compound & symmetry & case & theory & remark & result \\
\hline
B2 AuCd & - & - & r2SCAN + SOC & not checked against measurements; the lattice has imaginary phonons at 295 K in one or more functionals & ballistic-limit conductance per cross-sectional area, current crossing the (001) plane 0.804 ×10¹⁵ S/m²; ballistic-limit conductance per cross-sectional area, current crossing the (110) plane 0.786 ×10¹⁵ S/m²; ballistic-limit conductance per cross-sectional area, current crossing the (111) plane 0.817 ×10¹⁵ S/m²; orientation-averaged ballistic conductance per unit area 0.798 ×10¹⁵ S/m² \\
tetragonal Au2 Sn1 Y2 & P4₂/mnm, no. 136 & r2SCAN structure & r2SCAN + SOC & - & ballistic-limit conductance per cross-sectional area, current crossing the (001) plane 0.322 ×10¹⁵ S/m²; ballistic-limit conductance per cross-sectional area, current crossing the (100) plane 0.181 ×10¹⁵ S/m²; ballistic-limit conductance per cross-sectional area, current crossing the (110) plane 0.183 ×10¹⁵ S/m²; ballistic-limit conductance per cross-sectional area, current crossing the (101) plane 0.284 ×10¹⁵ S/m²; ballistic-limit conductance per cross-sectional area, current crossing the (111) plane 0.266 ×10¹⁵ S/m² \\
CaBe2Ge2-type YIr₂Si₂ & - & r2SCAN structure & PBEsol & - & ballistic-limit conductance per cross-sectional area, current crossing the (001) plane 0.250 ×10¹⁵ S/m²; ballistic-limit conductance per cross-sectional area, current crossing the (100) plane 0.569 ×10¹⁵ S/m²; ballistic-limit conductance per cross-sectional area, current crossing the (110) plane 0.569 ×10¹⁵ S/m²; ballistic-limit conductance per cross-sectional area, current crossing the (101) plane 0.544 ×10¹⁵ S/m²; ballistic-limit conductance per cross-sectional area, current crossing the (111) plane 0.552 ×10¹⁵ S/m² \\
MnP-type NiSi & - & r2SCAN structure, axes b < a < c & PBEsol & - & ballistic-limit conductance per cross-sectional area, current crossing the (111) plane 0.621 ×10¹⁵ S/m² \\
hcp Re & P63/mmc & - & HSE06 & not checked against measurements; the lattice has imaginary phonons at 295 K in one or more functionals & ballistic-limit conductance per cross-sectional area, current crossing the (0001) plane 1.48 ×10¹⁵ S/m²; ballistic-limit conductance per cross-sectional area, current crossing the (101̄0) plane 1.04 ×10¹⁵ S/m²; ballistic-limit conductance per cross-sectional area, current crossing the (112̄0) plane 1.04 ×10¹⁵ S/m²; ballistic-limit conductance per cross-sectional area, current crossing the (101̄1) plane 1.15 ×10¹⁵ S/m²; orientation-averaged ballistic conductance per unit area 1.19 ×10¹⁵ S/m² \\
Mg2Ga & P-62c & r2SCAN structure & r2SCAN + SOC & - & ballistic-limit conductance per cross-sectional area, current crossing the (0001) plane 0.429 ×10¹⁵ S/m²; ballistic-limit conductance per cross-sectional area, current crossing the (101̄0) plane 0.304 ×10¹⁵ S/m²; ballistic-limit conductance per cross-sectional area, current crossing the (112̄0) plane 0.302 ×10¹⁵ S/m²; ballistic-limit conductance per cross-sectional area, current crossing the (101̄1) plane 0.393 ×10¹⁵ S/m² \\
orthorhombic B6 Rh8 Sr3 & Fmmm, no. 69 & r2SCAN structure, axes a < b < c & PBEsol & - & ballistic-limit conductance per cross-sectional area, current crossing the (001) plane 0.329 ×10¹⁵ S/m²; ballistic-limit conductance per cross-sectional area, current crossing the (100) plane 0.355 ×10¹⁵ S/m²; ballistic-limit conductance per cross-sectional area, current crossing the (010) plane 0.307 ×10¹⁵ S/m²; ballistic-limit conductance per cross-sectional area, current crossing the (110) plane 0.339 ×10¹⁵ S/m²; ballistic-limit conductance per cross-sectional area, current crossing the (101) plane 0.363 ×10¹⁵ S/m²; ballistic-limit conductance per cross-sectional area, current crossing the (011) plane 0.348 ×10¹⁵ S/m² \\
orthorhombic Au2 Ca1 & Imma, no. 74 & r2SCAN structure, axes a < b < c & LAK & - & ballistic-limit conductance per cross-sectional area, current crossing the (111) plane 0.491 ×10¹⁵ S/m² \\
tetragonal Cd1 P1 Pt5 & P4/mmm, no. 123 & r2SCAN structure & LAK & - & ballistic-limit conductance per cross-sectional area, current crossing the (001) plane 0.437 ×10¹⁵ S/m²; ballistic-limit conductance per cross-sectional area, current crossing the (100) plane 0.467 ×10¹⁵ S/m²; ballistic-limit conductance per cross-sectional area, current crossing the (110) plane 0.465 ×10¹⁵ S/m²; ballistic-limit conductance per cross-sectional area, current crossing the (101) plane 0.474 ×10¹⁵ S/m²; ballistic-limit conductance per cross-sectional area, current crossing the (111) plane 0.477 ×10¹⁵ S/m² \\
tetragonal In3 Mg1 Sr1 & I4̄m2, no. 119 & r2SCAN structure & HSE06 & - & ballistic-limit conductance per cross-sectional area, current crossing the (001) plane 0.208 ×10¹⁵ S/m²; ballistic-limit conductance per cross-sectional area, current crossing the (100) plane 0.325 ×10¹⁵ S/m²; ballistic-limit conductance per cross-sectional area, current crossing the (110) plane 0.357 ×10¹⁵ S/m²; ballistic-limit conductance per cross-sectional area, current crossing the (101) plane 0.314 ×10¹⁵ S/m²; ballistic-limit conductance per cross-sectional area, current crossing the (111) plane 0.347 ×10¹⁵ S/m² \\
tetragonal Ge3 Mo5 & I4/mcm, no. 140 & r2SCAN structure & HSE06 & - & ballistic-limit conductance per cross-sectional area, current crossing the (001) plane 0.460 ×10¹⁵ S/m²; ballistic-limit conductance per cross-sectional area, current crossing the (100) plane 0.404 ×10¹⁵ S/m²; ballistic-limit conductance per cross-sectional area, current crossing the (110) plane 0.377 ×10¹⁵ S/m²; ballistic-limit conductance per cross-sectional area, current crossing the (101) plane 0.444 ×10¹⁵ S/m²; ballistic-limit conductance per cross-sectional area, current crossing the (111) plane 0.438 ×10¹⁵ S/m² \\
Chevrel-phase LuMo₆Se₈ & - & r2SCAN structure & HSE06 & - & ballistic-limit conductance per cross-sectional area, current crossing the (0001) plane 0.228 ×10¹⁵ S/m²; ballistic-limit conductance per cross-sectional area, current crossing the (101̄0) plane 0.0989 ×10¹⁵ S/m²; ballistic-limit conductance per cross-sectional area, current crossing the (112̄0) plane 0.100 ×10¹⁵ S/m²; ballistic-limit conductance per cross-sectional area, current crossing the (101̄1) plane 0.151 ×10¹⁵ S/m² \\
hexagonal PtPb & - & - & HSE06 & not checked against measurements & ballistic-limit conductance per cross-sectional area, current crossing the (0001) plane 0.538 ×10¹⁵ S/m²; ballistic-limit conductance per cross-sectional area, current crossing the (101̄0) plane 0.820 ×10¹⁵ S/m²; ballistic-limit conductance per cross-sectional area, current crossing the (112̄0) plane 0.811 ×10¹⁵ S/m²; ballistic-limit conductance per cross-sectional area, current crossing the (101̄1) plane 0.724 ×10¹⁵ S/m²; orientation-averaged ballistic conductance per unit area 0.717 ×10¹⁵ S/m² \\
orthorhombic Cd1 Pt2 Sr2 & Immm, no. 71 & r2SCAN structure, axes a < b < c & r2SCAN + SOC & - & ballistic-limit conductance per cross-sectional area, current crossing the (001) plane 0.301 ×10¹⁵ S/m²; ballistic-limit conductance per cross-sectional area, current crossing the (100) plane 0.486 ×10¹⁵ S/m²; ballistic-limit conductance per cross-sectional area, current crossing the (010) plane 0.478 ×10¹⁵ S/m²; ballistic-limit conductance per cross-sectional area, current crossing the (110) plane 0.501 ×10¹⁵ S/m²; ballistic-limit conductance per cross-sectional area, current crossing the (101) plane 0.479 ×10¹⁵ S/m²; ballistic-limit conductance per cross-sectional area, current crossing the (011) plane 0.448 ×10¹⁵ S/m² \\
Na3Pt4Ge4 & I-43m & r2SCAN structure & LAK & - & ballistic-limit conductance per cross-sectional area, current crossing the (001) plane 0.298 ×10¹⁵ S/m²; ballistic-limit conductance per cross-sectional area, current crossing the (110) plane 0.296 ×10¹⁵ S/m²; ballistic-limit conductance per cross-sectional area, current crossing the (111) plane 0.307 ×10¹⁵ S/m² \\
hexagonal MgB₂ & - & r2SCAN structure & LAK & - & ballistic-limit conductance per cross-sectional area, current crossing the (0001) plane 0.692 ×10¹⁵ S/m²; ballistic-limit conductance per cross-sectional area, current crossing the (101̄0) plane 0.823 ×10¹⁵ S/m²; ballistic-limit conductance per cross-sectional area, current crossing the (112̄0) plane 0.825 ×10¹⁵ S/m²; ballistic-limit conductance per cross-sectional area, current crossing the (101̄1) plane 0.795 ×10¹⁵ S/m² \\
orthorhombic Ba1 Ni2 Si2 & Cmcm, no. 63 & r2SCAN structure, axes b < a < c & r2SCAN + SOC & - & ballistic-limit conductance per cross-sectional area, current crossing the (111) plane 0.309 ×10¹⁵ S/m² \\
hexagonal B2 La1 Rh3 & P6/mmm, no. 191 & r2SCAN structure & r2SCAN + SOC & - & ballistic-limit conductance per cross-sectional area, current crossing the (0001) plane 1.07 ×10¹⁵ S/m²; ballistic-limit conductance per cross-sectional area, current crossing the (101̄0) plane 0.420 ×10¹⁵ S/m²; ballistic-limit conductance per cross-sectional area, current crossing the (112̄0) plane 0.424 ×10¹⁵ S/m²; ballistic-limit conductance per cross-sectional area, current crossing the (101̄1) plane 0.932 ×10¹⁵ S/m² \\
orthorhombic Ca1 Zn2 & Imma, no. 74 & r2SCAN structure, axes a < b < c & r2SCAN & - & ballistic-limit conductance per cross-sectional area, current crossing the (111) plane 0.500 ×10¹⁵ S/m² \\
tetragonal P2 Rh3 & P4̄m2, no. 115 & r2SCAN structure & r2SCAN & the lattice has imaginary phonons at 295 K in one or more functionals & ballistic-limit conductance per cross-sectional area, current crossing the (001) plane 0.537 ×10¹⁵ S/m²; ballistic-limit conductance per cross-sectional area, current crossing the (100) plane 0.484 ×10¹⁵ S/m²; ballistic-limit conductance per cross-sectional area, current crossing the (110) plane 0.464 ×10¹⁵ S/m²; ballistic-limit conductance per cross-sectional area, current crossing the (101) plane 0.477 ×10¹⁵ S/m²; ballistic-limit conductance per cross-sectional area, current crossing the (111) plane 0.466 ×10¹⁵ S/m² \\
stage-1 LiC₆ & - & - & PBEsol & not checked against measurements & ballistic-limit conductance per cross-sectional area, current crossing the (0001) plane 0.327 ×10¹⁵ S/m²; ballistic-limit conductance per cross-sectional area, current crossing the (101̄0) plane 0.707 ×10¹⁵ S/m²; ballistic-limit conductance per cross-sectional area, current crossing the (112̄0) plane 0.702 ×10¹⁵ S/m²; ballistic-limit conductance per cross-sectional area, current crossing the (101̄1) plane 0.541 ×10¹⁵ S/m²; orientation-averaged ballistic conductance per unit area 0.594 ×10¹⁵ S/m² \\
orthorhombic Ge1 Ir1 Ti1 & Pnma, no. 62 & r2SCAN structure, axes b < a < c & r2SCAN + SOC & - & ballistic-limit conductance per cross-sectional area, current crossing the (111) plane 0.394 ×10¹⁵ S/m² \\
trigonal Mo1 Ni1 P8 & P3̄1c, no. 163 & r2SCAN structure & r2SCAN & - & ballistic-limit conductance per cross-sectional area, current crossing the (0001) plane 0.111 ×10¹⁵ S/m²; ballistic-limit conductance per cross-sectional area, current crossing the (101̄0) plane 0.0779 ×10¹⁵ S/m²; ballistic-limit conductance per cross-sectional area, current crossing the (112̄0) plane 0.0799 ×10¹⁵ S/m²; ballistic-limit conductance per cross-sectional area, current crossing the (101̄1) plane 0.0895 ×10¹⁵ S/m² \\
orthorhombic Al1 Ca1 Pd1 & Pbcm, no. 57 & r2SCAN structure, axes c < a < b & HSE06 & - & ballistic-limit conductance per cross-sectional area, current crossing the (111) plane 0.338 ×10¹⁵ S/m² \\
ZrCuSi & Pnma & r2SCAN structure, axes b < a < c & r2SCAN + SOC & - & ballistic-limit conductance per cross-sectional area, current crossing the (001) plane 0.319 ×10¹⁵ S/m²; ballistic-limit conductance per cross-sectional area, current crossing the (100) plane 0.468 ×10¹⁵ S/m²; ballistic-limit conductance per cross-sectional area, current crossing the (010) plane 0.342 ×10¹⁵ S/m²; ballistic-limit conductance per cross-sectional area, current crossing the (110) plane 0.369 ×10¹⁵ S/m²; ballistic-limit conductance per cross-sectional area, current crossing the (101) plane 0.428 ×10¹⁵ S/m²; ballistic-limit conductance per cross-sectional area, current crossing the (011) plane 0.343 ×10¹⁵ S/m² \\
B2 RuGa & Pm-3m & r2SCAN structure & PBEsol & - & ballistic-limit conductance per cross-sectional area, current crossing the (001) plane 1.26 ×10¹⁵ S/m²; ballistic-limit conductance per cross-sectional area, current crossing the (110) plane 1.32 ×10¹⁵ S/m²; ballistic-limit conductance per cross-sectional area, current crossing the (111) plane 1.33 ×10¹⁵ S/m² \\
full-Heusler ScNi₂Sn & - & r2SCAN structure & HSE06 & - & ballistic-limit conductance per cross-sectional area, current crossing the (001) plane 0.532 ×10¹⁵ S/m²; ballistic-limit conductance per cross-sectional area, current crossing the (110) plane 0.587 ×10¹⁵ S/m²; ballistic-limit conductance per cross-sectional area, current crossing the (111) plane 0.614 ×10¹⁵ S/m² \\
orthorhombic Ca1 Ge2 Pt1 & Immm, no. 71 & r2SCAN structure, axes a < b < c & HSE06 & - & ballistic-limit conductance per cross-sectional area, current crossing the (111) plane 0.385 ×10¹⁵ S/m² \\
SnNb3S6 & P6322 & r2SCAN structure & LAK & - & ballistic-limit conductance per cross-sectional area, current crossing the (0001) plane 0.0529 ×10¹⁵ S/m²; ballistic-limit conductance per cross-sectional area, current crossing the (101̄0) plane 0.250 ×10¹⁵ S/m²; ballistic-limit conductance per cross-sectional area, current crossing the (112̄0) plane 0.250 ×10¹⁵ S/m²; ballistic-limit conductance per cross-sectional area, current crossing the (101̄1) plane 0.237 ×10¹⁵ S/m² \\
tetragonal As1 Pd5 Tl1 & P4/mmm, no. 123 & r2SCAN structure & PBEsol & - & ballistic-limit conductance per cross-sectional area, current crossing the (001) plane 0.259 ×10¹⁵ S/m²; ballistic-limit conductance per cross-sectional area, current crossing the (100) plane 0.186 ×10¹⁵ S/m²; ballistic-limit conductance per cross-sectional area, current crossing the (110) plane 0.201 ×10¹⁵ S/m²; ballistic-limit conductance per cross-sectional area, current crossing the (101) plane 0.209 ×10¹⁵ S/m²; ballistic-limit conductance per cross-sectional area, current crossing the (111) plane 0.208 ×10¹⁵ S/m² \\
CuAu-type MgIn & - & - & RPBE & not checked against measurements & ballistic-limit conductance per cross-sectional area, current crossing the (001) plane 0.846 ×10¹⁵ S/m²; ballistic-limit conductance per cross-sectional area, current crossing the (100) plane 0.921 ×10¹⁵ S/m²; ballistic-limit conductance per cross-sectional area, current crossing the (110) plane 0.995 ×10¹⁵ S/m²; ballistic-limit conductance per cross-sectional area, current crossing the (101) plane 0.913 ×10¹⁵ S/m²; ballistic-limit conductance per cross-sectional area, current crossing the (111) plane 0.980 ×10¹⁵ S/m²; orientation-averaged ballistic conductance per unit area 0.936 ×10¹⁵ S/m² \\
β1-Cu3Al & Fm-3m & - & RPBE & not checked against measurements; the lattice has imaginary phonons at 295 K in one or more functionals & ballistic-limit conductance per cross-sectional area, current crossing the (001) plane 1.01 ×10¹⁵ S/m²; ballistic-limit conductance per cross-sectional area, current crossing the (110) plane 0.991 ×10¹⁵ S/m²; ballistic-limit conductance per cross-sectional area, current crossing the (111) plane 1.05 ×10¹⁵ S/m²; orientation-averaged ballistic conductance per unit area 1.02 ×10¹⁵ S/m² \\